DFT results

HSE06+BSE gives Si2N2O [Cmc21] (-4.5% biaxial strain in the (010) plane) a binding energy of the lowest direct exciton of 0.616 eV, an energy of the lowest bright exciton of 6.825 eV and a refractive index at 589 nm with excitons of 1.911. Experimentally, unstrained Si2N2O (sinoite, Cmc21) has a refractive index of 1.74 (at 589 nm, least principal value).

MS1 gives ordered Sc0.4In0.2Ga0.4N [I4mm, no. 107] a hole mass (harmonic mean over directions) of 0.657 m_e.

r²SCAN+SOC gives Y6C2NO3 [C2/m] a density of states within about 0.4 eV of the Fermi level of 0.135 states/eV per atom.

PET-OMat-S (machine-learned potential) predicts that Al2 N1 O1 Sc4 Zr2 [I4/mmm, no. 139] has an elastic constant C44 of 59.86 GPa, a Poisson's ratio (Hill average) of 0.255, a longitudinal speed of sound in a polycrystal of 6.844 km/s, a transverse speed of sound in a polycrystal of 3.924 km/s and an elastic Debye temperature of 502.8 K.

DFT (PBEsol) predicts that ordered SnS1.75Se0.25 [R3m, no. 160] (at 4.5 GPa) (remark: without LO-TO splitting) has a highest zone-center phonon frequency of 330 cm-1.

DFT (PBEsol) gives NbIr3Si4 [R3] a density of states within about 0.2 eV of the Fermi level of 0.457 states/eV per atom, a shear modulus (Hill average) of 56.65 GPa, a Young's modulus (Hill average) of 149.8 GPa, an elastic constant C11 of 217.5 GPa, an elastic constant C12 of 60.07 GPa and an elastic constant C13 of 122.3 GPa.

DD-r²SCANH predicts that CsPdCl3 [C2/m] has a calculated smallest direct gap of 5.261 eV.

CAM-B3LYP gives Li2 Na2 O4 Sn1 [C2/m, no. 12] (+1.5% uniaxial strain along [100]) a calculated band gap of 6.82 eV.

r2SCAN meta-GGA predicts that Ag1 Pt3 [P4/mmm, no. 123] has a resistivity times mean free path, ρλ (in the basal plane) of 5.486 10⁻¹⁶ Ω m² and a resistivity times mean free path, ρλ (along c) of 9.818 10⁻¹⁶ Ω m².

r2SCAN meta-GGA predicts that ordered CaSe0.25Te0.75 [Cmmm, no. 65] has a calculated band gap of 1.94 eV.

r2SCAN meta-GGA predicts that In1 Sb1 Sn1 [P63mc, no. 186] (+2.4% uniaxial strain along [0001], other dimensions held) has a mean distance to the nearest neighbour of 3.052 Å, a shortest distance from In to its first shell of neighbours of 3.159 Å and a longest distance from In to its first shell of neighbours of 3.259 Å.

r2SCAN meta-GGA predicts that Rh1 Y1 [Pm-3m, no. 221] (on the lattice of ScRh) has a density of states within about 0.2 eV of the Fermi level of 0.449 states/eV per atom and a mean Fermi velocity of 5.423 10⁵ m/s.